First-principles data

Crystal, Symmetry, Functional, Enthalpy of formation [eV per atom]
Pb2SSe, C2/m, LDA, -0.57
TaNb₃Al₁₂, Pmmm, SevenNet-l3i5 (machine-learned potential), -0.41